DFT results

* antiparallel bilayer of H-WTe2 on SnS2 in AbC BaB stacking, sites lettered from the bottom, anions in capitals, strained to a common lattice: rev-vdW-DF2 (remark: not checked against measurements; rough, as the gap is nearly or fully closed) VB edge position relative to E_vac on the upper side -4.981 eV, CBM energy referenced to the top-surface vacuum level -5.003 eV
* hafnium oxide (#29), H-Ti pair (H_i–Ti_Hf), charge 0, spin 1/2, about C1 symmetry, nucleus: Hf with 7 O at 2.05 to 2.30 Å, 3.37 Å from the atom with the most spin: HSE (remark: the electron may be partly the host's own) integrated spin magnetization in the atom's Voronoi volume 0.002 electrons, d-orbital spin population in the atom's PAW sphere 0.001 electrons
* low-density amorphous InGaZnO4 (5.53 g/cm³), O atom (neighbours Ga at 1.86 Å (which has 4 O), Zn at 2.01 Å (3 O), Zn at 2.04 Å (4 O), In at 2.56 Å (6 O); 2.45 Å from the defect) at an O vacancy (charge +2; the missing O was bonded to 2 Ga and 2 Zn; nearest metals Zn at 2.1 Å, Ga at 2.3 Å, Ga at 2.4 Å, Zn at 2.4 Å and Ga at 2.9 Å), 1 eV broadening, energy scale calibrated to ZnO's measured peak: r2SCAN with half a core hole (remark: such values missed their lab check; a learned potential made the glass) O K-edge XANES onset energy at σ = 0.25 Mb 531.51 eV, center of gravity of the O K-edge absorption from 528 to 548 eV 538.61 eV, oxygen K-edge absorption peak energy (1st of 3 peaks) 534.7 eV, O K-edge photoabsorption peak location (no. 2 of 3) 539.0 eV, energy of the 3rd of 3 peaks in the O K-edge XAS spectrum 544.0 eV
* reaction Al(CH3)2Cl* → Al(CH3)Cl* + CH3* on Al-terminated RuAl(100) precovered with 2.5 Me-amd per nm², 1.61 nm² cell, Me-amd: N,N'-dimethylacetamidinate: harmonic transition-state theory on r2SCAN+rVV10//rev-vdW-DF2 (remark: the same calculation in rev-vdW-DF2 missed its lab check on clean surfaces' barriers; the layer rearranges into a higher form than its reference, and a lower one may exist; any barrier to entering the layer is left out; may be too fast, as any rise to the separated fragments isn't counted) log10(reaction probability per collision from the gas) at 300 °C, site blocking by the layer ignored -1.6
* alpha-cristobalite SiO2 (101) surface carrying 4.9 × 10¹⁴ single silanols/cm², band of the O-H stretch of hydrogen-bonded OH bonded to Hf and Si (one mode per cell) at the reacting site after the step O-HfCl3* + H2O2 → O-HfCl2(OOH)* + HCl (earlier: HfCl4 binds at O-H and loses Cl as HCl), 1.6 nm² cell: r2SCAN+rVV10 (remark: not checked against measurements; the product may have lower forms) IR intensity per cell with the field normal to the surface 14 km/mol
* amorphous mixed oxide of indium, gallium and zinc in the atomic proportions 1:3:2, O atom (bonded to 1 In and 2 Zn; 2.23 Å from the defect) at interstitial H (charge -1; as a hydroxyl; nearest metals Ga at 2.4 Å, Ga at 2.7 Å, Ga at 2.7 Å, Zn at 2.7 Å and Zn at 2.7 Å): r²SCAN (remark: not checked against measurements; a learned potential made the glass; metals trap two of the electrons, and in HSE06 such forms are almost never as stable as charge +1; includes a lasting rearrangement of the glass; without the cell's charged background, about 0.2 eV higher per unit of positive charge; with the core hole its sign may differ) initial-state O 1s core-level shift (CLS) from the mean O binding energy in the defect-free film -0.05 eV, change in the atom's initial-state O 1s binding energy on introducing the defect 0.20 eV
* bilayer of GaSe-type Ga2SeTe (Se-Ga-Ga-Te from the bottom) on SnSe2 in AbC BaaB stacking, sites lettered from the bottom, anions in capitals, strained to a common lattice: HSE06 on r2SCAN+rVV10 geometries (remark: not checked against measurements) Ev(Γ) vs. top-surface vacuum level -5.368 eV, projected weight of the highest-energy valence band state on layer 1 from the bottom 0.00 %, projected weight of the highest-energy valence band state on layer 2 from the bottom 100 %, CBM energy at the M point referenced to the top-surface vacuum level -4.826 eV, contribution of layer 1 from the bottom to the conduction band minimum 99 %, contribution of layer 2 from the bottom to the conduction band minimum 1 %
* the aqueous oxidation of the Ge-Sn bond of GeF3-SnH3 (a cluster model of GeSn) by H2O2, 3 further explicit waters, etchant at 1 mol/L, multistep oxidation: LC-ωPBE-D3(BJ)/SMD//B3LYP-D4 (remark: this method missed its lab check) Gibbs free energy of the first intermediate (adduct) relative to the separated reactants at 25 °C 34.2 kJ mol⁻¹, Gibbs energy of the second transition state relative to the separated reactants (Sn-O forms, Ge-Sn breaks and Ge-O breaks, 25 °C) 92.1 kJ/mol, G_IM2 − ΣG(isolated reactants) at 25 °C (bond-cleaved intermediate with the vacated site unoccupied) 42.7 kJ mol⁻¹, Gibbs energy of the third transition state relative to the separated reactants (Sn-O forms and Sn-O breaks, 25 °C) 80.3 kJ/mol, G(Int3) − G(separated reactants), bond broken, nothing in its place, 25 °C 54.7 kJ mol⁻¹
* bare GaAs(111)B-(2×2), reaction As4(g) → As4* (adsorption of a growth species), 1.66 nm² cell: HSE06-D3(BJ)//r2SCAN+rVV10 (remark: not checked against measurements) E_ads (negative for exothermic adsorption) -0.97 eV
* silicon (#227), Pt_Si at the perfect screw dislocation, Burgers vector 1/2⟨110⟩, line along ⟨110⟩, core structure: glide set, reconstructed with a double period, one defect per 15.4 Å of line: r²SCAN (remark: this method missed its lab check) defect–dislocation interaction energy, attraction counted as positive, Fermi energy 0.21 eV above the valence band edge 1.47 eV, defect–dislocation interaction energy, attraction counted as positive, Fermi energy 0.57 eV above the valence band edge 1.51 eV
* hydroxylated β-Ga2O3(010), with 5.8 terminal OH and 5.8 bridging OH per nm², surface O atom (bonded to H and Ga, and to Ti of the adsorbate; accepting an H bond from O, donating an H bond to O; 0.6 Å below the adsorbate-free surface's top heavy atom) beside the adsorbed product of the step O-H* + Ti(NMe2)4 → O-Ti(NMe2)3* + HNMe2, coverage 0.73 per nm²: r2SCAN ΔSCF on r2SCAN+rVV10 geometries (remark: its lab check passed, but had no case like this; the product may have lower forms) O 1s binding energy (referenced to the vacuum level of the adsorbate-free surface, calibrated to one measured line) 536.41 eV, oxygen 1s core-electron binding energy shift (ΔCEBE) from the same level in the substrate 0.67 eV, O 1s initial-state shift vs. the substrate line 0.07 eV, screening component of the substrate-referenced oxygen 1s binding-energy shift 0.60 eV
* amorphous In-Zn oxide (In:Zn = 2:1), In atom (bonded to 5 O; 2.80 Å from the defect) at two interstitial H from a split H2 (charge 0; as one H on metal and a hydroxyl; the metals nearest to either H are Zn at 1.7 Å, In at 2.1 Å, In at 2.6 Å, In at 2.8 Å and In at 2.9 Å): r²SCAN (remark: not checked against measurements; a learned potential made the glass; with the core hole its sign may differ) initial-state In 1s core-level shift (CLS) from the mean In binding energy in the defect-free film 0.24 eV, change in the atom's initial-state In 1s binding energy on introducing the defect 0.25 eV